DFT results

We ran r2SCAN+rVV10 on C12H8CoN2O6 (001) (C2/c, no. 15) (3 O termination above C, from the bulk band edges) and found that its E_vac − E_CBM is 5.54 eV. When LiScS2 (0001) (R-3m, no. 166) (a half layer of Li termination above S, from the bulk band edges) is calculated with HSE, the E_vac − E_CBM is 2.25 eV. When Ag2Al2Te3S (110) (C2, no. 5) (Ag termination above Te, from the bulk band edges) is calculated with HSE, the E_vac − E_CBM is 3.54 eV. When the (110) facet of bismuth niobate (BiNbO4) (Cmc2_1, no. 36) (O termination above Bi, O and O, from the bulk band edges) is calculated with r²SCAN, the E_vac − E_CBM is 3.78 eV. We ran HSE on melilite-type Ca2ZnSi2O7 (110) (a half layer of Zn termination above 2 O, from the bulk band edges) and found that its E_vac − E_CBM is 1.38 eV. When the (100) surface of KCdCl3 (Pnma) (ending in Cl over K, from the bulk band edges) is calculated with HSE, the E_vac − E_CBM is 3.10 eV. We ran r2SCAN+rVV10 on C14H12N4PbS2 (100) (Pc, no. 7) (H termination above a half layer of C, N, H (out of HS) and C, from the bulk band edges) and found that its E_vac − E_CBM is 2.81 eV. When monoclinic yttrium niobate (11-1) (O termination above Y, from the bulk band edges) is calculated with r²SCAN, the E_vac − E_CBM is 1.79 eV. We ran HSE on MgGe(PO4)2 (001) (C2/m, no. 12) (a half layer of Ge termination above O, from the bulk band edges) and found that its E_vac − E_CBM is 1.63 eV. We ran r²SCAN on andalusite-type Al2GeO5 (110) (2 O termination above a half layer of Al2Ge2O2 and O, from the bulk band edges) and found that its E_vac − E_CBM is 5.01 eV. We ran r²SCAN on La2MgPtO6 (111) (P2_1/c, no. 14) (O termination above 3 O, from the bulk band edges) and found that its E_vac − E_CBM is 3.00 eV. We ran r2SCAN+rVV10 on the (001) surface of Ag2In2TeS3 (C2) (ending in S over In, from the bulk band edges) and found that its E_vac − E_CBM is 5.25 eV. We ran r²SCAN on the (001) surface of Ca3WO6 (P21/c) (ending in O over O and CaW, from the bulk band edges) and found that its E_vac − E_CBM is 2.66 eV. When K2CuCl4·2H2O (110) (P4_2/mnm, no. 136) (a half layer of K termination above Cl, from the bulk band edges) is calculated with HSE, the E_vac − E_CBM is 3.25 eV. When VB2O4 (110) (C2/c, no. 15) (O termination above B, from the bulk band edges) is calculated with HSE, the E_vac − E_CBM is 1.03 eV. We ran r²SCAN on Bi3AuO6 (110) (P2/m, no. 10) (O termination above O and O, from the bulk band edges) and found that its E_vac − E_CBM is 4.11 eV. When Cu2InAlTe4 (101) (I-4, no. 82) (Cu termination above Te, from the bulk band edges) is calculated with HSE, the E_vac − E_CBM is 3.75 eV. When Sr2AlGeP (001) (P2_1/m, no. 11) (Sr termination above Ge, from the bulk band edges) is calculated with HSE, the E_vac − E_CBM is 1.49 eV. We ran r²SCAN on the (10-11) surface of Sr3MgPtO6 (R-3c) (ending in O over SrMg, from the bulk band edges) and found that its E_vac − E_CBM is 0.89 eV. When Ba2HfTe2S2 (210) (I4/mmm, no. 139) (Ba2HfTe2S2 termination above Ba2HfTe2S2, from the bulk band edges) is calculated with HSE, the E_vac − E_CBM is 4.15 eV. We ran HSE on the (010) surface of Mg2HgTe3 (Cc) (ending in MgHgTe2 over Mg2Te2, from the bulk band edges) and found that its E_vac − E_CBM is 4.01 eV. When the (21-30) facet of vanadium monosulfide (VS) (P6_3/mmc, no. 194) (S termination above 2 V, S and S, from the bulk band edges) is calculated with HSE, the E_vac − E_CBM is 2.83 eV. We ran r2SCAN+rVV10 on BaTm2S4 (101) (Pnma, no. 62) (S termination above Tm, from the bulk band edges) (remark: 4f levels left out) and found that its E_vac − E_CBM is 4.03 eV. We ran HSE on C3H6N7NaO2 (11-2) (C2/c, no. 15) (H (out of CH2NO2) termination above N (out of HN2), N, C (out of CN2), CN, 2 N (out of CN2), HN (out of HN2), CNO (out of CH2NO2), Na2H5 (out of Na2H6), CH2NO2, HN2, N, CN2, CN, CN, CN2, N, HN2, CH2NO2 and Na2H6, from the bulk band edges) and found that its E_vac − E_CBM is 2.11 eV. When Ba3PtS2 (001) (Immm, no. 71) (a half layer of BaPt termination above BaS, from the bulk band edges) is calculated with r2SCAN+rVV10, the E_vac − E_CBM is 2.03 eV. When the (100) surface of Ag2GeTeS2 (Imm2) (ending in Ag2GeTeS2 over Ag2GeTeS2, from the bulk band edges) is calculated with r2SCAN+rVV10, the E_vac − E_CBM is 4.86 eV. When the (100) surface of Bi2AsS2 (C2/m) (ending in Bi over S and As, from the bulk band edges) is calculated with r2SCAN+rVV10, the E_vac − E_CBM is 4.47 eV. When the (100) facet of germanium diselenide (GeSe2) (Ibam, no. 72) (Se termination above Ge, from the bulk band edges) is calculated with r2SCAN+rVV10, the E_vac − E_CBM is 4.85 eV. We ran r2SCAN+U on Zn2Ni3O8 (110) (C2/m, no. 12) (O termination above O and Zn, from the bulk band edges) and found that its E_vac − E_CBM is 6.22 eV. We ran HSE on the (10-11) surface of Li2B10H10 (P6422) (ending in H (out of BH4) over half a plane of H, B, LiH, BH3 (out of BH4) and B, from the bulk band edges) and found that its E_vac − E_CBM is 1.31 eV. We ran r²SCAN on the (100) surface of FeSbS (P21/c) (ending in Sb over Fe, from the bulk band edges) and found that its E_vac − E_CBM is 4.04 eV. When Zn3TeSe2 (010) (Cc, no. 9) (ZnTeSe termination above Zn, from the bulk band edges) is calculated with r2SCAN+rVV10, the E_vac − E_CBM is 3.97 eV.